DFT results

We ran r2SCAN+rVV10 on GdTe2O5Cl (space group P4/nmm) and found that its ΔHf is -1.94 eV per atom.
We ran rev-vdW-DF2 on vacancy-ordered double perovskite potassium hexabromopalladate(IV) and found that its ΔHf is -0.99 eV per atom.
We ran r²SCAN on CaZr2CN2 (space group P-3m1) and found that its ΔHf is -1.49 eV per atom.
We ran r2SCAN+U on BeCoSiO4 (space group I-4) and found that its ΔHf is -2.52 eV per atom.
We ran PBE on Cu3Be7B2 (space group R3m) and found that its ΔHf is 0.02 eV per atom.
In experiments on Cu3Sn (ε), the formation enthalpy is -31 kJ/mol (298 K). We ran r²SCAN on Cu3Sn (space group P6_3/mmc) and found that its ΔHf is 0.03 eV per atom.
When UOsSi (space group Pnma) is calculated with r²SCAN, the ΔHf is -0.52 eV per atom.
When C14 Laves phase SmRu2 is calculated with PBE, the ΔHf is -0.20 eV per atom.